First-principles data

According to r2SCAN+D4, a neutral Hg-site vacancy (site 1 of 3) in CdHg3Zn4S8 [P3m1] (vs. pure elements, 48 atoms/cell) (remark: doubtful: it includes the strain energy of another functional's geometry) has a defect formation energy of 2.40 eV.

According to HSE06+D3(BJ), a neutral Se antisite on the Sb site (site 1 of 2) in Sb2SnSe5 [P1] (vs. pure elements, 32 atoms/cell) (remark: doubtful: it includes the strain energy of another functional's geometry) has a defect formation energy of 1.47 eV.

According to r²SCAN, a neutral native Mn interstitial in MgMnSn4 [Fmmm] (vs. pure elements, 24 atoms/cell) has a defect formation energy of 0.57 eV.

According to SevenNet-0 (machine-learned potential), a neutral Ca-on-Ag antisite (site 1 of 3) in SrCa2Ag9 [C2/m] (36-atom cell, from the pure elements) has a defect formation energy of 0.62 eV.

According to SevenNet-0 (machine-learned potential), a neutral Ag antisite on the Ge site in Ag2GeTe3 [Cm] (vs. pure elements, 30 atoms/cell) has a defect formation energy of 0.93 eV.

At the SevenNet-0 (machine-learned potential) level, a neutral Mn antisite on the Pd site (site 3 of 3) in MnPd5 [Amm2] (supercell of 36 atoms, under palladium-rich conditions) shows a defect formation energy of 0.66 eV.

At the HSE06 level, the neutral He interstitial in WCr4Al [F-43m] (vs. pure elements, 24 atoms/cell) (remark: doubtful: it includes the strain energy of another functional's geometry) shows a defect formation energy of 5.13 eV.

At the GGA-PBEsol level, a neutral native Sr interstitial in Sr8Sb5S [I-4] (vs. pure elements, 28 atoms/cell) shows a defect formation energy of 0.09 eV.